compound	space group	system	method	result
Ca2ScTaO6	P4/mmm	-	SevenNet-0 (machine-learned potential)	lowest zone-center optical phonon frequency (negative if imaginary) -141.3 1/cm
trigonal InGaNAs	No. 156	-	LDA	V/N 18.3 Å³/atom
V3SSe2Te3	-	2D slab	rev-vdW-DF2	total magnetic moment per atom 0.28 μB per atom
Ru2GeSi	P4/mmm	-	r²SCAN	lowest zone-center optical phonon frequency (negative if imaginary) 133.4 1/cm
rhombohedral In5P4As	No. 160	+3% biaxial strain in the (0001) plane, other dimensions held	PBE+D3	strain-induced change in total energy 20.10 meV per atom; mean biaxial stress (tension positive) 3.746 GPa
SnMoS4	-	sheet	GGA-PBEsol	average nearest-neighbor distance 2.438 Å; thickness t measured between outermost atomic centres 3.117 Å; lattice parameter a 3.277 Å; b 6.212 Å; mean bond length between the Sn site and its 6 nearest neighbours 2.634 Å
B4N3P	Cm	-0.75% biaxial strain in the (001) plane	GGA-PBE	V/N 7.3 Å³/atom
trigonal Au2PbSnS5	No. 156	-	rev-vdW-DF2	V/N 21.3 Å³/atom